Computed values

We ran HSE06 hybrid DFT on Rb3CuTiS4 (C2221) and found that its theoretical band gap is 3.03 eV.

We ran HSE06 hybrid DFT on ZrGeO4 (Cmmm) and found that its theoretical band gap is 3.07 eV.

We ran HSE06 hybrid DFT on ZnSnN2 (zinc tin nitride) (#115) and found that its theoretical band gap is 1.10 eV.

When BaY4Si3O13 (P63) is calculated with r2SCAN meta-GGA, the theoretical band gap is 5.19 eV.

We ran r2SCAN+U on Cu2BiO4 (#82) and found that its theoretical band gap is 0.49 eV.

When Al3Li5B2Te10 (#82) is calculated with an optimally tuned hybrid with spin-orbit coupling, the theoretical band gap is 3.11 eV.

When ScFeCaO4 (#11) is calculated with r2SCAN+U, the theoretical band gap is 2.05 eV.

We ran DD-RSH-CAM on MgAl2O4 (magnesium aluminate) (#74) and found that its theoretical band gap is 8.73 eV.

We ran r2SCAN meta-GGA on Ta2La2CaN6 (#139) and found that its theoretical band gap is 0.29 eV.

When Cs5As6F (#187) is calculated with HSE06 hybrid DFT, the theoretical band gap is 1.23 eV.

When Ga2GeO5 (Imm2) is calculated with DD-r2SCANH with spin-orbit coupling, the theoretical band gap is 5.49 eV.

When InZnNS (#31) is calculated with r2SCAN+rVV10, the theoretical band gap is 0.68 eV.

When Au18Mg16La6Ba7Te13 (#123) is calculated with DFT (PBEsol), the theoretical band gap is 0.00 eV.

When LiZrSe2 (I41/amd) is calculated with r2SCAN meta-GGA, the theoretical band gap is 0.00 eV.

When CsReO4 (Pnma) is calculated with HSE06 hybrid DFT, the theoretical band gap is 6.02 eV.

Experimentally, Rh2O3 (Pbca) has a band gap of 1.2 eV (III). We ran r2SCAN meta-GGA on rhodium(III) oxide(III) and found that its theoretical band gap is 0.94 eV.

We ran HSE06 hybrid DFT on Ga2BeS4 (#82) and found that its theoretical band gap is 3.92 eV.

When BaAc2ZnTe5 (I4/mcm) is calculated with r2SCAN meta-GGA, the theoretical band gap is 0.99 eV.

When Na4CdP2 (C2) is calculated with HSE06 hybrid DFT, the theoretical band gap is 1.21 eV.

When YSb3Se6 (#14) is calculated with r2SCANh, the theoretical band gap is 2.10 eV.

When Lu2O4 (#69) is calculated with HSE06 hybrid DFT, the theoretical band gap is 4.49 eV.

When InGa2P3 (Cmc21) is calculated with DD-r2SCANH with spin-orbit coupling, the theoretical band gap is 2.18 eV.

When Mg2In2O5 (Cmcm) is calculated with HSE06 hybrid DFT, the theoretical band gap is 3.54 eV.

We ran HSE06 hybrid DFT on BeMgTe2 (#122) and found that its theoretical band gap is 2.85 eV.